First-principles data

* outward F diffusion at the C49-TiSi2(021) surface with Si termination, axes a < c < b, 1.2 F atoms/nm², from its most stable site up to 2.37 Å deep to that on the surface: RPBE + harmonic transition-state theory on rescaled rev-vdW-DF2 geometries and vibrations (remark: not checked against measurements; the real surface would probably be partly covered by its own adatoms; a host atom moved far off its site; metastable, as a structure with a displaced host atom lies lower) log₁₀(k/s⁻¹) at 200 °C 10.5, log₁₀(k/s⁻¹) at 300 °C 10.9, log₁₀(k/s⁻¹) at 400 °C 11.2
* amorphous Ga-Zn oxide (Ga:Zn = 1:5), Ga atom (with a share of the trapped electrons; neighbours O at 1.89, 1.90 and 1.91 Å; nearest metal Zn at 2.59 Å; 1.6 Å from the defect) at an O vacancy with one H 2.5 Å away (charge -1; as H on metal; the missing O was bonded to 1 Ga and 3 Zn; the metals nearest to the vacant site are Ga at 1.6 Å, Zn at 1.6 Å, Zn at 1.7 Å, Zn at 2.5 Å and Ga at 3.2 Å): LAK ΔSCF on r2SCAN geometries (remark: not checked against measurements; a learned potential made the glass; metals trap two of the electrons, and in HSE06 such forms are almost never as stable as charge +1; without the cell's charged background, about 0.2 eV higher per unit of positive charge) XPS chemical shift ΔEb of the Ga 2p level relative to its mean in the defect-free film -0.13 eV
* Ir(111) surface with a 1/4 ML (2×2) oxygen overlayer in fcc hollow sites, Br atom (in Br2Si; bonded to Si) of reacted SiBr4 (split into Br2Si (on Ir and O) and 2 × Br (on Ir)), θ = 0.98 nm⁻²: r2SCAN+rVV10 (remark: other products may be lower) internuclear distance of the bromine-silicon bond 2.23 Å, height h above the top non-H atom of the adsorbate-free slab 2.8 Å
* uncovered (110) face of tungsten, surface W atom (bonded to H and 10 W; level with the adsorbate-free surface's top heavy atom; one of 2 alike) beside the adsorbed product of the step C5H5* → C5H4* + H* (earlier: Cp is adsorbed alone), θ = 0.88 nm⁻²: r2SCAN ΔSCF on r2SCAN+rVV10 geometries (remark: its lab check passed, but had no case like this; the product may have lower forms) W 4f7/2 BE (vs. EF, one-point calibration to experiment) 31.19 eV, binding energy offset of the tungsten 4f7/2 photoemission peak from the substrate's own peak -0.20 eV, W 4f7/2 core-level shift excluding final-state screening, relative to the same line of the substrate -0.05 eV, screening component of the substrate-referenced tungsten 4f7/2 binding-energy shift -0.15 eV
* h-BN (space group P63/mmc), Al on B's site next to O on N's site, at the measured lattice, charge 0, spin 1/2, about Cs symmetry, nucleus: B with 3 N at 1.47 to 1.51 Å, with the most spin: r2SCAN on HSE06 geometries (remark: in a test radical the isotropic part was over 25% off the all-electron value) ¹¹B isotropic HFCC 39.8 MHz, axial part b of the boron-11 hyperfine tensor (where A∥ = a + 2b) 18.4 MHz
* elementary step N2O* → N2* + O* on Cl-covered Rh(111) with 6.0 preadsorbed Cl atoms per nm², periodic surface cell of 1.01 square nanometres: r2SCAN+rVV10//rev-vdW-DF2 (remark: the same calculation in rev-vdW-DF2 missed its lab check on clean surfaces' barriers; the slab's lower magnetic state isn't used) activation barrier relative to the adsorbed reactant 0.56 eV, transition-state energy relative to the separately adsorbed products 2.75 eV, ETS − E(gas-phase reactant) -0.10 eV, transition-state energy relative to that on the clean surface, both referenced to the gas phase 0.45 eV
* Al,Ta co-doped antipolar orthorhombic Pbca HfO2 with 6.25% Al and 6.25% Ta on the cation sites, epitaxially strained to the (001) plane of the polar phase at -2% biaxial strain, in its own lowest-energy orientation, single Hf28Al2Ta2O64 SQS: r2SCAN+rVV10 effective number of nearest neighbors of Al 5.1, mean bond distance of Al to its bonded neighbours 1.954 Å, effective number of nearest neighbors of Hf 6.8, mean bond distance of Hf to its bonded neighbours 2.132 Å, effective number of nearest neighbors of Ta 6.7, mean bond distance of Ta to its bonded neighbours 2.045 Å
* HfO2 (monoclinic, (001) orientation) on SiO2 (amorphous), Si atom (bonded to 4 O at 1.58 to 1.79 Å; 2.3 Å from the defect's centre; 6.2 Å into the amorphous SiO2 from the other interface) at an O vacancy (charge +2; 6.2 Å into the amorphous SiO2 from the interface) in a stack: PBEsol ΔSCF on HSE06 geometries (remark: atoms' shifts narrowly missed their lab check; one small model of the interface; includes a wider rearrangement of the stack; not converged with the cell's size; the frozen core made Si's shifts 12% too large in test molecules) Si 2p core-level shift relative to the same atom in the defect-free structure 1.68 eV, initial-state part of the defect-induced Si 2p BE shift (same atom, with vs. without the defect) 1.78 eV, final-state relaxation contribution to the Si 2p BE shift vs. the same atom with no defect -0.10 eV
* gallium zinc oxide (amorphous, 1 Ga per 2 Zn), O atom (bonded to 4 Zn; 2.71 Å from the defect) at an O vacancy holding two H (charge +2; as one H on metal and a hydroxyl; the missing O was bonded to 1 Ga and 3 Zn; nearest metals Ga at 1.7 Å, Zn at 2.3 Å, Zn at 2.8 Å, Zn at 3.0 Å and Zn at 3.4 Å): r²SCAN (remark: not checked against measurements; a learned potential made the glass; without the cell's charged background, about 0.2 eV higher per unit of positive charge; with the core hole its sign may differ) initial-state oxygen 1s core-electron binding energy minus its mean value in the film without defects -0.42 eV, initial-state O 1s core-level binding energy shift relative to the same atom in the defect-free structure 0.28 eV
* indium zinc oxide (amorphous, 2 In per 1 Zn), O atom (bonded to 3 In and 1 Zn; 2.74 Å from the defect) at interstitial H (charge +1; as a hydroxyl; nearest metals Zn at 2.4 Å, In at 2.5 Å, In at 2.6 Å, In at 2.7 Å and Zn at 2.8 Å): r²SCAN (remark: such values missed their lab check; a learned potential made the glass) nuclear quadrupole coupling constant C_Q of ¹⁷O 3.49 MHz, quadrupolar asymmetry 0.79
* abstraction reaction Sn(CH3)4 + CH3 → Sn(CH2)(CH3)3 + CH4 in the gas phase: ωB97X-D3(BJ) activation entropy at 298 K and 1 bar relative to the separated reactants on the doublet surface -104.9 J/(mol K), zero-point energy correction to the activation enthalpy from separated reactants (doublet pathway) -2.6 kJ mol⁻¹
* single Mg adatom at a type-A step edge (square microfacet) of Pd(111): transition-state theory on PBEsol (remark: the same calculation in r2SCAN+rVV10 missed its lab check on barriers) Γ_hop per path for step descent at 25 °C 3000 s⁻¹, Γ_hop per path for step descent at 100 °C 190000 s⁻¹, Γ_hop per path for step descent at 250 °C 2.2e+07 s⁻¹, Γ_hop per path for step descent at 400 °C 3e+08 s⁻¹
* 3C-SiC (space group F-43m, no. 216), substitutional Mg impurity at the Si site, 3C polytype, charge -1, spin 1/2, about C3v symmetry, nucleus: Si with 4 C at 1.88 to 1.89 Å, 3.38 Å from the atom with the most spin, mean of 3 alike: PBEsol on HSE06 geometries (remark: the isotropic part lacks core polarization) isotropic part of the ²⁹Si hyperfine tensor 3.11 MHz, ²⁹Si anisotropic HFCC A_aniso (A∥ = A_iso + 2A_aniso) -0.22 MHz
* GaN, pair made of a substitutional B impurity at the Ga site and a substitutional As impurity at the N site, charge +2, C1 symmetry, local vibrational mode: the 8th highest of 8, mostly of atoms other than the defect's B, in a phonon gap: r²SCAN modal KE fraction (N neighbour, 1.55 Å from defect B) 0.37, modal KE fraction (As neighbour, 2.16 Å from defect B) 0.13, kinetic energy fraction of the mode localized on a Ga atom near the defect 0.06, fraction of the mode's kinetic energy localized on the defect's B atom 0.06, modal KE fraction (N neighbour, 1.54 Å from defect B) 0.02
* amorphous SiO2 with 4.1 F per nm², etch step (*O)2SiF2 + CF4(g) → (*O)SiF3 + *OCF3 (CF4 breaking the Si-O back bond; once the site has reacted with 1 HF), at the Si that starts bonded to F at 1.56, F at 1.57, O at 1.60 and O at 1.60 Å, whose 1.60 Å bond breaks, 1.45 nm² cell: r2SCAN+rVV10 (remark: one patch of a glass that a learned potential made; one site of one small amorphous model; the surface is metastable, as it has a lower form; charges from the smooth valence density) total Bader charge of the gas-derived atoms at the transition state -0.02 e, summed Bader partial charge of the atoms supplied by the gas (after reaction, before product desorption) -0.25 e
* a single Cu adatom on monolayer 1T-ZrS2: HSE06//r2SCAN+rVV10 (remark: the same calculation in r2SCAN+rVV10 missed its lab check on barriers; the program warned about an electronic state; may depend on the cell and k-mesh) lowest-barrier direction's hop activation energy 0.433 eV